Simulation summary

When an O atom (neighbours Ga at 1.90 Å (which has 5 O), In at 2.04 Å (6 O), In at 2.07 Å (5 O); 3.62 Å from the defect) at an O vacancy (charge 0; the missing O was bonded to 1 In and 2 Ga; nearest metals Ga at 1.4 Å, Ga at 2.0 Å, In at 2.1 Å, Ga at 3.4 Å and Ga at 3.4 Å) in amorphous In-Ga oxide (In:Ga = 1:2) (1 eV broadening, energy scale calibrated to ZnO's measured peak) is calculated with r2SCAN with half a core hole (remark: such values missed their lab check; a learned potential made the glass), the oxygen K-edge XAS onset (0.25 Mb cross-section threshold) is 531.29 eV, the center of gravity of the O K-edge absorption from 528 to 548 eV is 539.15 eV, the E$_{peak}$ (O K-edge XAS, peak 1 of 2) is 532.4 eV and the energy position of oxygen K-edge XANES peak 2 of 2 is 538.3 eV. We ran LAK with a full core hole on r2SCAN geometries on an O atom (neighbours Ga at 1.87 Å (which has 4 O), Ga at 1.87 Å (4 O), Zn at 1.97 Å (4 O); 2.53 Å from the defect) at an O vacancy (charge 0; the missing O was bonded to 2 Ga and 1 Zn; nearest metals Ga at 1.4 Å, Ga at 1.6 Å, Zn at 2.3 Å, Ga at 2.8 Å and Ga at 3.2 Å) in a-Ga-Zn-O (cation ratio Ga:Zn = 5:1) (1 eV broadening, energy scale calibrated to ZnO's measured peak) (remark: such values missed their lab check; a learned potential made the glass) and found that its oxygen K-edge XAS onset (0.25 Mb cross-section threshold) is 532.93 eV, its center of gravity of the O K-edge absorption from 528 to 548 eV is 538.50 eV, its E$_{peak}$ (O K-edge XAS, peak 1 of 2) is 534.8 eV and its energy position of oxygen K-edge XANES peak 2 of 2 is 545.9 eV. When an O atom (neighbours Ga at 1.88 Å (which has 4 O), Ga at 1.90 Å (5 O), In at 2.10 Å (5 O)) in amorphous InGaZnO4 (cooled at 3 K/ps) (defect-free, quenched sample 5, 1 eV broadening, energy scale calibrated to ZnO's measured peak) is calculated with r2SCAN with a full core hole (remark: such values missed their lab check; a learned potential made the glass), the oxygen K-edge XAS onset (0.25 Mb cross-section threshold) is 532.01 eV, the center of gravity of the O K-edge absorption from 528 to 548 eV is 538.76 eV, the E$_{peak}$ (O K-edge XAS, peak 1 of 2) is 535.1 eV and the energy position of oxygen K-edge XANES peak 2 of 2 is 538.3 eV. When an O atom (neighbours Ga at 1.86 Å (which has 4 O), Zn at 1.98 Å (4 O), Zn at 2.06 Å (4 O), In at 2.25 Å (6 O)) in amorphous InGaZnO_x (In/Ga/Zn molar ratio 2/1/3) (defect-free, quenched sample 6, 1 eV broadening, energy scale calibrated to ZnO's measured peak) is calculated with LAK with a full core hole on r2SCAN geometries (remark: such values missed their lab check; a learned potential made the glass), the oxygen K-edge XAS onset (0.25 Mb cross-section threshold) is 532.52 eV, the center of gravity of the O K-edge absorption from 528 to 548 eV is 538.35 eV, the E$_{peak}$ (O K-edge XAS, peak 1 of 2) is 535.3 eV and the energy position of oxygen K-edge XANES peak 2 of 2 is 538.4 eV. We ran r2SCAN with half a core hole on the O atom (of those within 4 Å) whose 1s level changes most at an O vacancy (charge 0) in amorphous In-Zn oxide (In:Zn = 5:1) (remark: such values missed their lab check; a learned potential made the glass; most sites may ionize in a larger cell; some sites aren't minima in HSE06; some sites include a lasting rearrangement of the glass) and found that its mean O K-edge onset energy of the 8 sites coordinated by 3 In and 1 Zn (at a cross section of 0.25 Mb, 1 eV broadening, aligned to the experimental ZnO peak) is 531.19 eV, its onset energy E$_{onset}$ of the O K absorption edge at 0.25 Mb (average of the 4 sites with a first coordination shell of 4 In, 1 eV broadening, calibrated against the measured ZnO peak) is 531.00 eV, its 21-site mean of the normalised first moment M$_1$/M$_0$ of the O K-edge XAS (528–548 eV integration window, 1 eV broadening, calibrated against the measured ZnO peak) is 538.30 eV, its normalized first moment of the O K-edge XAS over 528–548 eV (1 eV broadening, energy axis aligned to the experimental ZnO peak, lowest of 21 sites) is 537.58 eV, its spectral centre of mass of the O K-edge absorption (528 to 548 eV, 1 eV smearing, calibrated using the measured peak of ZnO, maximum among 21 sites) is 538.76 eV and its O K-edge centroid scatter (1σ, 21 sites) is 0.30 eV. We ran r2SCAN with a full core hole on an O atom (neighbours Zn at 1.89 Å (which has 4 O), Zn at 1.90 Å (4 O), Zn at 1.91 Å (4 O)) in a-Ga-Zn-O (cation ratio Ga:Zn = 1:1) (defect-free, quenched sample 3, 1 eV broadening, energy scale calibrated to ZnO's measured peak) (remark: such values missed their lab check; a learned potential made the glass) and found that its oxygen K-edge XAS onset (0.25 Mb cross-section threshold) is 531.81 eV, its center of gravity of the O K-edge absorption from 528 to 548 eV is 538.53 eV, its E$_{peak}$ (O K-edge XAS, peak 1 of 4) is 533.5 eV, its energy position of oxygen K-edge XANES peak 2 of 4 is 535.1 eV, its energy of the 3rd of 4 absorption maxima at the oxygen K edge is 540.2 eV and its 4th peak energy in O K-XANES (of 4 peaks) is 545.9 eV. We ran r2SCAN with half a core hole on an O atom (neighbours Zn at 1.94 Å (which has 4 O), Zn at 1.95 Å (4 O), Zn at 1.96 Å (4 O), In at 2.12 Å (6 O)) in a-In-Zn-O (cation ratio In:Zn = 1:2) (defect-free, quenched sample 1, 1 eV broadening, energy scale calibrated to ZnO's measured peak) (remark: such values missed their lab check; a learned potential made the glass) and found that its oxygen K-edge XAS onset (0.25 Mb cross-section threshold) is 532.05 eV, its center of gravity of the O K-edge absorption from 528 to 548 eV is 539.29 eV, its E$_{peak}$ (O K-edge XAS, peak 1 of 4) is 534.2 eV, its energy position of oxygen K-edge XANES peak 2 of 4 is 536.6 eV, its energy of the 3rd of 4 absorption maxima at the oxygen K edge is 539.4 eV and its 4th peak energy in O K-XANES (of 4 peaks) is 545.4 eV. When an O atom (neighbours In at 2.08 Å (which has 5 O), In at 2.12 Å (5 O), In at 2.12 Å (5 O); 2.68 Å from the defect) at an O vacancy (charge +2; the missing O was bonded to 3 In; nearest metals In at 2.4 Å, In at 2.6 Å, In at 2.8 Å, In at 2.8 Å and Ga at 2.9 Å) in a-In-Ga-O (cation ratio In:Ga = 3:1) (1 eV broadening, energy scale calibrated to ZnO's measured peak) is calculated with r2SCAN with half a core hole (remark: such values missed their lab check; a learned potential made the glass), the oxygen K-edge XAS onset (0.25 Mb cross-section threshold) is 530.91 eV, the center of gravity of the O K-edge absorption from 528 to 548 eV is 538.10 eV, the E$_{peak}$ (O K-edge XAS, peak 1 of 3) is 533.5 eV, the energy position of oxygen K-edge XANES peak 2 of 3 is 537.0 eV and the energy of the 3rd of 3 absorption maxima at the oxygen K edge is 539.4 eV. We ran r2SCAN with half a core hole on an O atom (neighbours Ga at 1.86 Å (which has 4 O), Ga at 1.95 Å (5 O), Ga at 1.97 Å (4 O)) in amorphous InGaZnO_x (In/Ga/Zn molar ratio 2/1/1) (defect-free, quenched sample 7, 1 eV broadening, energy scale calibrated to ZnO's measured peak) (remark: such values missed their lab check; a learned potential made the glass) and found that its oxygen K-edge XAS onset (0.25 Mb cross-section threshold) is 532.72 eV, its center of gravity of the O K-edge absorption from 528 to 548 eV is 539.08 eV and its energy position E$_{max}$ of the only O K-edge XAS maximum is 536.1 eV. We ran r2SCAN with a full core hole on an O atom (neighbours Ga at 1.88 Å (which has 4 O), Zn at 2.00 Å (4 O), In at 2.21 Å (6 O), Zn at 2.35 Å (4 O)) in amorphous InGaZnO_x (In/Ga/Zn molar ratio 1/1/4) (defect-free, quenched sample 6, 1 eV broadening, energy scale calibrated to ZnO's measured peak) (remark: such values missed their lab check; a learned potential made the glass) and found that its oxygen K-edge XAS onset (0.25 Mb cross-section threshold) is 532.17 eV, its center of gravity of the O K-edge absorption from 528 to 548 eV is 538.50 eV, its E$_{peak}$ (O K-edge XAS, peak 1 of 3) is 533.9 eV, its energy position of oxygen K-edge XANES peak 2 of 3 is 538.3 eV and its energy of the 3rd of 3 absorption maxima at the oxygen K edge is 544.6 eV. We ran LAK with a full core hole on r2SCAN geometries on an O atom (neighbours Ga at 1.91 Å (which has 6 O), In at 2.06 Å (5 O), In at 2.12 Å (6 O)) in amorphous In-Ga oxide (In:Ga = 2:1) (defect-free, quenched sample 5, 1 eV broadening, energy scale calibrated to ZnO's measured peak) (remark: such values missed their lab check; a learned potential made the glass) and found that its oxygen K-edge XAS onset (0.25 Mb cross-section threshold) is 531.71 eV, its center of gravity of the O K-edge absorption from 528 to 548 eV is 538.65 eV, its E$_{peak}$ (O K-edge XAS, peak 1 of 4) is 535.2 eV, its energy position of oxygen K-edge XANES peak 2 of 4 is 536.8 eV, its energy of the 3rd of 4 absorption maxima at the oxygen K edge is 540.0 eV and its 4th peak energy in O K-XANES (of 4 peaks) is 544.8 eV. We ran r2SCAN with a full core hole on an O atom (neighbours Ga at 1.86 Å (which has 5 O), Ga at 1.88 Å (4 O), Ga at 2.01 Å (4 O); 2.1 Å from the defect) at an O vacancy (charge +2; the missing O was bonded to 3 Ga; nearest metals Ga at 1.9 Å, Ga at 2.2 Å, Ga at 2.9 Å, Ga at 3.0 Å and Ga at 3.2 Å) in amorphous Ga$_2$O$_3$ (a-Ga$_2$O$_3$) (1 eV broadening, energy scale calibrated to ZnO's measured peak) (remark: such values missed their lab check; a learned potential made the glass; includes a lasting rearrangement of the glass) and found that its oxygen K-edge XAS onset (0.25 Mb cross-section threshold) is 532.71 eV, its center of gravity of the O K-edge absorption from 528 to 548 eV is 538.67 eV, its E$_{peak}$ (O K-edge XAS, peak 1 of 5) is 533.8 eV, its energy position of oxygen K-edge XANES peak 2 of 5 is 536.4 eV, its energy of the 3rd of 5 absorption maxima at the oxygen K edge is 538.0 eV and its 4th peak energy in O K-XANES (of 5 peaks) is 539.9 eV. When an O atom (neighbours Ga at 1.90 Å (which has 4 O), Ga at 1.90 Å (4 O), Zn at 2.00 Å (4 O), Zn at 2.15 Å (4 O)) in amorphous In-Ga-Zn oxide (In:Ga:Zn = 2:3:1) (defect-free, quenched sample 8, 1 eV broadening, energy scale calibrated to ZnO's measured peak) is calculated with LAK with a full core hole on r2SCAN geometries (remark: such values missed their lab check; a learned potential made the glass), the oxygen K-edge XAS onset (0.25 Mb cross-section threshold) is 533.06 eV, the center of gravity of the O K-edge absorption from 528 to 548 eV is 538.61 eV, the E$_{peak}$ (O K-edge XAS, peak 1 of 2) is 535.2 eV and the energy position of oxygen K-edge XANES peak 2 of 2 is 540.9 eV. We ran r2SCAN with half a core hole on an O atom (neighbours Ga at 1.82 Å (which has 4 O), Ga at 1.95 Å (5 O), In at 2.12 Å (6 O)) in amorphous InGaZnO_x (In/Ga/Zn molar ratio 1/3/6) (defect-free, quenched sample 6, 1 eV broadening, energy scale calibrated to ZnO's measured peak) (remark: such values missed their lab check; a learned potential made the glass) and found that its oxygen K-edge XAS onset (0.25 Mb cross-section threshold) is 532.46 eV, its center of gravity of the O K-edge absorption from 528 to 548 eV is 539.11 eV, its E$_{peak}$ (O K-edge XAS, peak 1 of 3) is 535.1 eV, its energy position of oxygen K-edge XANES peak 2 of 3 is 539.7 eV and its energy of the 3rd of 3 absorption maxima at the oxygen K edge is 543.3 eV. When an O atom (neighbours Ga at 1.94 Å (which has 5 O), Zn at 2.09 Å (4 O), In at 2.23 Å (6 O), In at 2.38 Å (6 O)) in amorphous InGaZnO_x (In/Ga/Zn molar ratio 1/2/1) (defect-free, quenched sample 7, 1 eV broadening, energy scale calibrated to ZnO's measured peak) is calculated with r2SCAN with a full core hole (remark: such values missed their lab check; a learned potential made the glass), the oxygen K-edge XAS onset (0.25 Mb cross-section threshold) is 531.73 eV, the center of gravity of the O K-edge absorption from 528 to 548 eV is 538.52 eV, the E$_{peak}$ (O K-edge XAS, peak 1 of 3) is 533.6 eV, the energy position of oxygen K-edge XANES peak 2 of 3 is 537.9 eV and the energy of the 3rd of 3 absorption maxima at the oxygen K edge is 540.2 eV. We ran r2SCAN with a full core hole on an O atom (neighbours Ga at 1.82 Å (which has 4 O), Zn at 1.94 Å (4 O), Zn at 1.96 Å (4 O)) in a-Ga-Zn-O (cation ratio Ga:Zn = 1:5) (defect-free, quenched sample 7, 1 eV broadening, energy scale calibrated to ZnO's measured peak) (remark: such values missed their lab check; a learned potential made the glass) and found that its oxygen K-edge XAS onset (0.25 Mb cross-section threshold) is 532.15 eV, its center of gravity of the O K-edge absorption from 528 to 548 eV is 538.56 eV, its E$_{peak}$ (O K-edge XAS, peak 1 of 4) is 534.2 eV, its energy position of oxygen K-edge XANES peak 2 of 4 is 536.7 eV, its energy of the 3rd of 4 absorption maxima at the oxygen K edge is 542.9 eV and its 4th peak energy in O K-XANES (of 4 peaks) is 546.0 eV. We ran r2SCAN with half a core hole on an O atom (neighbours In at 2.11 Å (which has 6 O), In at 2.13 Å (6 O), In at 2.20 Å (5 O), In at 2.35 Å (6 O); 2.3 Å from the defect) at an O vacancy (charge +2; the missing O was bonded to 4 In; nearest metals In at 2.1 Å, In at 2.3 Å, In at 2.6 Å, In at 2.7 Å and In at 3.3 Å) in amorphous In$_2$O$_3$ (a-In$_2$O$_3$) (1 eV broadening, energy scale calibrated to ZnO's measured peak) (remark: such values missed their lab check; a learned potential made the glass) and found that its oxygen K-edge XAS onset (0.25 Mb cross-section threshold) is 531.36 eV, its center of gravity of the O K-edge absorption from 528 to 548 eV is 538.53 eV, its E$_{peak}$ (O K-edge XAS, peak 1 of 4) is 533.6 eV, its energy position of oxygen K-edge XANES peak 2 of 4 is 537.8 eV, its energy of the 3rd of 4 absorption maxima at the oxygen K edge is 539.9 eV and its 4th peak energy in O K-XANES (of 4 peaks) is 543.1 eV. When an O atom (neighbours Ga at 1.82 Å (which has 4 O), In at 2.08 Å (4 O), In at 2.17 Å (5 O); 2.42 Å from the defect) at an O vacancy (charge +2; the missing O was bonded to 3 In and 1 Ga; nearest metals Ga at 2.2 Å, In at 2.3 Å, In at 2.8 Å and Ga at 3.9 Å) in amorphous InGaZnO_x (In/Ga/Zn molar ratio 10/1/1) (1 eV broadening, energy scale calibrated to ZnO's measured peak) is calculated with r2SCAN with half a core hole (remark: such values missed their lab check; a learned potential made the glass; includes a lasting rearrangement of the glass), the oxygen K-edge XAS onset (0.25 Mb cross-section threshold) is 531.70 eV, the center of gravity of the O K-edge absorption from 528 to 548 eV is 538.54 eV, the E$_{peak}$ (O K-edge XAS, peak 1 of 2) is 535.9 eV and the energy position of oxygen K-edge XANES peak 2 of 2 is 537.2 eV.